C2H5ClN4 [P21/c] was studied in HSE06, where its calculated min. direct gap equals 5.76 eV and its calculated E_g^SOC equals 5.75 eV. C₁₀H₉BrN₄S [No. 2] was studied in r2SCAN+rVV10, where its number of electrons in occupied 3p states per S atom equals 4.4, its occupied S 3p band center relative to the valence band maximum equals -1.51 eV, its number of electrons in occupied 4p states per Br atom equals 5.0 and its occupied Br 4p band center relative to the valence band maximum equals -2.63 eV. MoGa₅ [No. 182] was studied in r2SCAN, where its number of electrons in occupied 4d states per Mo atom equals 5.6, its E_F-referenced center of mass of the occupied Mo 4d partial DOS equals -2.16 eV, its number of electrons in occupied 4s states per Ga atom equals 1.0, its E_F-referenced center of mass of the occupied Ga 4s partial DOS equals -6.28 eV, its number of electrons in occupied 4p states per Ga atom equals 1.9 and its E_F-referenced center of mass of the occupied Ga 4p partial DOS equals -4.64 eV. Within r2SCAN, Ag₃TiF₈ [No. 21] is found to have an atomic volume of 17.2 Å³/atom. Within r2SCAN, Ca₃Ir₂Ga₂ [No. 57] is found to have an average QTAIM charge of Ca of 1.35 e, an average QTAIM charge of Ir of -1.73 e and an average QTAIM charge of Ga of -0.29 e. Within r2SCAN, SrMgPt₂Ga₂ [No. 164] is found to have an average Bader volume per Sr atom of 19.6 Å^3, an average Bader volume per Mg atom of 5.6 Å^3, an average Bader volume per Pt atom of 30.0 Å^3 and an average Bader volume per Ga atom of 17.9 Å^3. Mn(BH₄)₂ [No. 142] was studied in r2SCAN, where its EFG V_zz (Mn) equals 0.96 ×10²¹ V/m², its quadrupole asymmetry parameter for manganese equals 0.82, its absolute value of eQV_zz/h at the manganese nucleus equals 7.64 MHz, its highest ν_NQR(Mn) equals 2.08 MHz, its EFG V_zz (B) equals 0.40 ×10²¹ V/m² and its quadrupole asymmetry parameter for boron equals 0.01. SrIrIn₆ [No. 51] was studied in r2SCAN, where its N(E_F) with SOC equals 0.26 per eV per atom. Tl₃Mg₂SbTe₆ [No. 12] was studied in r2SCAN+rVV10, where its number of electrons in occupied 6s states per Tl atom equals 1.8, its E_F-referenced center of mass of the occupied Tl 6s partial DOS equals -5.04 eV, its number of electrons in occupied 6p states per Tl atom equals 1.3, its number of electrons in occupied 5s states per Sb atom equals 1.9, its E_F-referenced center of mass of the occupied Sb 5s partial DOS equals -8.87 eV and its number of electrons in occupied 5p states per Sb atom equals 2.7. Within r2SCAN shifted to the HSE06 gap, Sr₂CuZn₂P₃ [No. 194] is found to have a calculated onset–gap separation (E_onset − E_gap) of 1.51 eV, a direct optical absorption onset E_onset at 10 μm⁻¹ of 2.63 eV, an optical absorption coefficient for vertical transitions at a wavelength of 589 nm of 0.44 per μm and an ideal solar cell efficiency η (thickness L = 0.5 μm, direct absorption) of 6.7 %. Fr₃H₂Cl [No. 164] was studied in r2SCAN, where its r2SCAN E_g w/o SOC equals 2.75 eV. ordered Zr₁.₅Ti₀.₅Rh [No. 99] was studied in r2SCAN, where its real permittivity ε′ at 633 nm equals -1.5 and its imaginary part of the dielectric function at 633 nm equals 31. Chevrel-phase NdMo₆S₈ was studied in r2SCAN, where its number of electrons in occupied 5d states per Nd atom equals 1.7, its number of electrons in occupied 4d states per Mo atom equals 5.2, its E_F-referenced center of mass of the occupied Mo 4d partial DOS equals -2.62 eV, its number of electrons in occupied 3p states per S atom equals 4.5 and its E_F-referenced center of mass of the occupied S 3p partial DOS equals -3.92 eV. Within r2SCAN, the 99Ru Mössbauer spectrum of Mg8RuCu2 [Immm] is found to have a δ_IS (Ru, rel. to Ru metal) of -0.45 mm/s, an eQV_zz(Ru) of -0.37 mm/s, an EFG V_zz (Ru) of -4.82 ×10²¹ V/m² and a quadrupole asymmetry parameter for ruthenium of 0.54. Ti15VO24 [P1] was studied in r2SCAN+U, where its second-order elastic constant C11 equals 275 GPa, its second-order elastic constant C12 equals 137 GPa, its second-order elastic constant C13 equals 154 GPa, its second-order elastic constant C22 equals 314 GPa, its second-order elastic constant C23 equals 152 GPa and its second-order elastic constant C33 equals 276 GPa. Within r2SCAN, CuAuF₆ [No. 14] is found to have an E_hull of 44 meV/atom, a cohesive energy per atom of 2.94 eV atom⁻¹, a crystal density of 5.78 g/cm^3 and a DFT+SOC formation energy of -1.383 eV atom⁻¹. Within r2SCAN, Ta₄Nb₂C₅ [No. 12] is found to have a reflectance at a wavelength of 450 nm of 51 %, a reflectance at a wavelength of 550 nm of 59 %, a reflectance at a wavelength of 633 nm of 61 % and a reflectance at a wavelength of 650 nm of 61 %. Within r2SCAN, Sc₃Ir₇P₄ [No. 12] is found to have a B_0 of 226 GPa. Within r2SCAN, NiFe2S4 [Fd-3m] is found to have an atomic volume of 14.9 Å³/atom. Within r2SCAN+rVV10, C13H13N3OS [P21] is found to have an effective mass of electrons of 3.30 m_e. Within r2SCAN, ScPt₆Sb [No. 123] is found to have a number of electrons in occupied 3d states per Sc atom of 1.8, an E_F-referenced center of mass of the occupied Sc 3d partial DOS of -3.50 eV, a number of electrons in occupied 5d states per Pt atom of 9.0, an E_F-referenced center of mass of the occupied Pt 5d partial DOS of -3.59 eV, a number of electrons in occupied 5s states per Sb atom of 1.7 and an E_F-referenced center of mass of the occupied Sb 5s partial DOS of -10.51 eV. Within r2SCAN, NbSbO5 [C2/c] is found to have a B_0 of 203 GPa. Within r2SCAN+rVV10, CsRbNaCl₃ [No. 11] is found to have an energy spacing of the two uppermost valence bands of 0.02 eV. Within r2SCAN, Ca₃ZnIn₃Ge₂ [No. 189] is found to have a number of electrons in occupied 3d states per Zn atom of 10, an E_F-referenced center of mass of the occupied Zn 3d partial DOS of -7.77 eV, a number of electrons in occupied 5s states per In atom of 1.3, an E_F-referenced center of mass of the occupied In 5s partial DOS of -5.80 eV, a number of electrons in occupied 5p states per In atom of 2.5 and an E_F-referenced center of mass of the occupied In 5p partial DOS of -3.20 eV. MnCu₆Zn [No. 12] was studied in r2SCAN, where its largest on-site spin moment (sphere-integrated) equals 3.84 Bohr magnetons. RbCaScBr₆ [No. 163] was studied in r2SCAN+rVV10, where its m_h (∥ ab) equals 11 m_e and its hole effective mass along the c axis equals 3.5 m_e. Hf₂TaRh₅ [No. 55] was studied in r2SCAN, where its imaginary part of the dielectric constant due to interband transitions at 0.5 eV equals 66, its imaginary part of the dielectric constant due to interband transitions at 0.75 eV equals 56, its imaginary part of the dielectric constant due to interband transitions at 1 eV equals 38, its imaginary part of the dielectric constant due to interband transitions at 1.25 eV equals 31, its imaginary part of the dielectric constant due to interband transitions at 1.5 eV equals 26 and its imaginary part of the dielectric constant due to interband transitions at 2 eV equals 23. Within r2SCAN+rVV10 shifted to the HSE06 gap, AcPtI [No. 164] is found to have a calculated onset–gap separation (E_onset − E_gap) of 0.22 eV, a direct optical absorption onset E_onset at 10 μm⁻¹ of 1.21 eV, an optical absorption coefficient for vertical transitions at a wavelength of 589 nm of 35 per μm and an ideal solar cell efficiency η (thickness L = 0.5 μm, direct absorption) of 25.0 %. Aurivillius-phase Bi₂W₂O₉ [No. 60] was studied in r2SCAN, where its EFG V_zz (Bi) equals -41.1 ×10²¹ V/m², its quadrupole asymmetry parameter for bismuth equals 0.45, its absolute value of eQV_zz/h at the bismuth nucleus equals 420 MHz, its highest ν_NQR(Bi) equals 68.8 MHz, its EFG V_zz (W) equals -27.7 ×10²¹ V/m² and its quadrupole asymmetry parameter for tungsten equals 0.50. Within r2SCAN, EuPd(IO₃)₄ [No. 1] is found to have a μ_0M_s of 0.28 T and a spin polarization at the Fermi level of 100 %. TlH₂SCl [No. 51] was studied in r2SCAN with spin–orbit coupling, where its valence-band spin splitting equals 0.00 meV, its α (VB spin splitting) equals 0.00 eV Å, its conduction band spin-splitting energy equals 0.00 meV and its k-linear conduction-band spin-splitting coefficient equals 0.00 eV Å. Within r2SCAN+U+rVV10, WCl₄ [No. 2] is found to have a G of 9.9 GPa, a modulus of elasticity of 25.2 GPa, a Poisson ratio of 0.27, a crystal density of 4.39 g/cm^3, a hydrostatic bulk modulus of 16.7 GPa and an A^U of 1.3. In experiments on WCl4 (orthorhombic), the density is 4.624 g/cm³.